DFT results

When the point defect Ta_Hf in HfGeO4 (hafnium germanate) (space group Pmn2_1, orthorhombic) (1 in 4) is calculated with DFT-PBEsol, the lattice constant a is 3.065 Å, the lattice constant b is 9.322 Å, the lattice constant c is 4.634 Å, the mean distance from the doped site to its 6 nearest neighbours is 2.006 Å and the change in volume per atom is 0.254 %.
We ran DFT-PBEsol on the point defect O_N in willemite-II silicon nitride (6.25% O) and found that its lattice constant a is 6.474 Å, its mean distance from the doped site to its 3 nearest neighbours is 1.821 Å and its change in volume per atom is 0.803 %.
When GeC3O8 (space group C2, monoclinic) is calculated with DFT-PBEsol, the lattice constant a is 5.912 Å, the lattice constant b is 5.901 Å, the lattice constant c is 6.103 Å and the β of the conventional cell is 90.24 °.
When the point defect Cl_S (site 2 of 2) in PtSnS2Se2 (space group P3m1, trigonal) (1 in 8) is calculated with PBE+D3(BJ), the lattice constant a is 3.723 Å, the lattice constant c is 11.14 Å, the mean distance from the doped site to its 3 nearest neighbours is 2.769 Å and the change in volume per atom is 1.473 %.
When HfO2 (space group C2/m) is calculated with DFT (r2SCAN), the lattice constant a is 13.07 Å, the lattice constant b is 3.950 Å, the lattice constant c is 6.961 Å, the density is 8.138 g/cm³, the mean distance to the nearest neighbour is 1.984 Å and the β of the conventional cell is 107.1 °. Measurements on HfO2 (phase not stated) find a density of 10 g/cm³.
When YSc2In2N5 (space group R-3m) is calculated with DFT-PBEsol, the lattice constant a is 3.297 Å and the lattice constant c is 39.34 Å.
When ordered PtTe1.75S0.25 (space group P3, trigonal) is calculated with r2SCAN+D3(BJ), the lattice constant a is 7.957 Å and the lattice constant c is 5.282 Å.
When γ′-Co3W is calculated with DFT-PBE, the lattice constant a is 3.592 Å, the density is 12.93 g/cm³, the mean distance to the nearest neighbour is 2.540 Å and the shortest distance between two atoms is 2.540 Å.
When the point defect Ta_W in WGe2 (tungsten digermanide) (space group Immm, orthorhombic) (under +0.8% of biaxial strain in the (100) plane, 1 in 9) is calculated with DFT-PBE, the lattice constant a is 3.336 Å, the lattice constant b is 3.370 Å, the lattice constant c is 8.357 Å, the mean distance from the doped site to its 10 nearest neighbours is 2.762 Å and the change in volume per atom is 0.307 %.
When Ta2O5 (tantalum pentoxide) (space group Cmmm, orthorhombic) is calculated with DFT-PBEsol, the lattice constant a is 3.849 Å, the lattice constant b is 13.01 Å, the lattice constant c is 3.868 Å, the density is 7.575 g/cm³, the mean distance to the nearest neighbour is 1.937 Å and the shortest distance between two atoms is 1.904 Å. Measurements on Ta2O5 (orthorhombic) find a density of 8 g/cm³.
We ran PBE+D3(BJ) on the point defect W_Zr in ZrCl3 (zirconium trichloride) (space group P6_3/mcm, hexagonal) (1 in 6) and found that its lattice constant a is 6.306 Å, its lattice constant c is 5.885 Å, its mean distance from the doped site to its 6 nearest neighbours is 2.464 Å and its change in volume per atom is -1.943 %.
We ran DFT-PBEsol on a (001) surface slab of AlPt2Mg (about 10 Å thick (on the ordered crystal's own axes)) and found that its lattice constant a is 4.909 Å, its lattice constant b is 4.945 Å, its mean distance to the nearest neighbour is 2.552 Å and its height between the outermost atoms is 8.667 Å.
We ran PBE+D3(BJ) on the point defect Al_Pt (site 1 of 2) in Pt3Ti2Se10 (space group P-3m1, trigonal) (16.7% Al) and found that its lattice constant a is 3.657 Å, its lattice constant c is 26.65 Å, its mean distance from the doped site to its 6 nearest neighbours is 2.552 Å and its change in volume per atom is 0.053 %.
We ran DFT (r2SCAN) on the point defect La_Th (8-fold site) in Bi3Th5 (space group P6_3/mcm, hexagonal) (1 in 20) and found that its lattice constant a is 9.567 Å, its lattice constant c is 6.527 Å, its mean distance from the doped site to its 8 nearest neighbours is 3.354 Å and its change in volume per atom is -0.077 %.
When the point defect C_N (site 4 of 8) in GeSi2N4 (space group Pm, monoclinic) (12.5% C) is calculated with DFT-PBEsol, the lattice constant a is 7.802 Å, the lattice constant b is 2.995 Å, the lattice constant c is 7.760 Å, the mean distance from the doped site to its 3 nearest neighbours is 1.830 Å and the change in volume per atom is 2.268 %.
We ran DFT-PBE on Ga2Al2As3Bi (space group Pm, monoclinic) and found that its lattice constant a is 7.255 Å, its lattice constant b is 4.174 Å and its lattice constant c is 7.274 Å.